Computed values

We ran rev-vdW-DF2 on the reaction TiF4* → TiF3* + F* on Al-terminated γ-TiAl(110) precovered with 19.0 Ti per nm² (cell cross-section 1.37 nm^2) (remark: the surface itself rearranges; the layer rearranges into a lower form than its reference) and found that its Ti-F distance in the transition state (breaking bond) is 2.82 Å, its magnitude of the transition state's imaginary frequency (rigid slab) is 124 cm-1 and its zero-point correction to the forward barrier is -0.02 eV.